First-principles data

Q: What does HSE give for Sn substituting for Si (Sn$_{Si}$) in alpha-quartz SiO$_2$ (charge -1, spin 1/2, about C1 symmetry, nucleus: O with 2 Si at 1.61 to 1.62 Å, 3.33 Å from the atom with the most spin) (remark: a lower, rearranged state exists)?
A: The isotropic hyperfine interaction with the oxygen-17 nucleus is -20.1 MHz, the ¹⁷O axial hyperfine parameter b with A∥ = a + 2b is -1.84 MHz, the ¹⁷O nuclear quadrupole coupling e²Qq/h is -5.51 MHz, the quadrupole asymmetry parameter is 0.21, the integrated spin magnetization in the atom's Voronoi volume is 0.037 electrons and the net s-electron spin within the atom's projector augmented-wave sphere is 0.002 electrons.

Task: estimate the DD-PBE0 on HSE06 geometries result for interstitial C in monoclinic HfO2 (P21/c) (charge +1, spin 1/2, about C1 symmetry, nucleus: O with 1 C at 1.42 Å and 3 Hf at 2.17 to 2.38 Å, 1.42 Å from the atom with the most spin).
Answer: isotropic hyperfine interaction with the oxygen-17 nucleus -17.3 MHz, ¹⁷O axial hyperfine parameter b with A∥ = a + 2b -15.4 MHz, ¹⁷O nuclear quadrupole coupling e²Qq/h -6.96 MHz and integrated spin magnetization in the atom's Voronoi volume 0.092 electrons